Formula  Case  Method  Remark  Infrared intensity (per cell, field normal to the surface) [km/mol]
α-cristobalite SiO₂(101) surface with 4.9 single silanol groups per nm²  band of the skeletal bend at C bonded to O and Ru (mixed with the skeletal bend at Ru bonded to seven C and O; skeletal bend at CH bonded to two C and Ru; the highest in wavenumber of 3 such; 2 modes per cell) at the reacting site after the step O-H* + RuCpEt(CO)2 → O-Ru(C5H5)(CO)2* + C2H6, 1.6 nm² per periodic cell  rev-vdW-DF2  not checked against measurements; the product may have lower forms  20